Computed values

When LaRuZn2 intermetallic (P2_1/m, no. 11) is calculated with r2SCAN meta-GGA, the interband contribution to ε_2 at 0.5 eV is 81, the interband contribution to ε_2 at 0.75 eV is 54, the interband contribution to ε_2 at 1 eV is 36, the interband contribution to ε_2 at 1.25 eV is 27, the interband contribution to ε_2 at 1.5 eV is 25 and the interband contribution to ε_2 at 2 eV is 18.
We ran r2SCAN meta-GGA on Rh2PdIn3 intermetallic (P4/mmm, no. 123) and found that its interband contribution to ε_2 at 0.5 eV is 53, its interband contribution to ε_2 at 0.75 eV is 42, its interband contribution to ε_2 at 1 eV is 21, its interband contribution to ε_2 at 1.25 eV is 14, its interband contribution to ε_2 at 1.5 eV is 12 and its interband contribution to ε_2 at 2 eV is 11.